| crystal | functional | remark | result |
|---|---|---|---|
| individual tungsten adatom on a two-monolayer pseudomorphic ruthenium film on Pt(111) | r2SCAN+rVV10 | the program warned about an electronic state; the added element's arrangement is assumed | nearest-neighbour distance to Ru at the preferred adsorption site 2.35 angstrom; vertical distance above the outermost atom of the clean surface, at the minimum-energy site 1.58 angstrom; net Bader charge at the lowest-energy adsorption site 0.47 e; abs(μ_spin) on the adatom (Hirshfeld, lowest site) 0.00 μ_B |
| single Si adatom on uncoated RuAl(110) | rev-vdW-DF2 | - | d_min(adatom–Ru) at the saddle point of the lowest-energy hopping path 2.24 angstrom; Δz from the clean surface's topmost atom, at the saddle point of the hop with the lowest activation energy 1.96 angstrom; net Bader charge at the saddle point of the lowest-energy hopping path 0.24 e; magnitude of the Hirshfeld atomic spin population N↑ − N↓ of the adatom at the easiest hop's saddle point 0.00 μ_B |
| a single Pd adatom at a B step (with a triangular microfacet) of Ru(0001) | PBEsol | - | nearest-neighbor Ru distance at the step foot 2.58 angstrom; q_Bader at the step foot -0.21 e; absolute Hirshfeld spin magnetic moment at the base of the step 0.00 μ_B |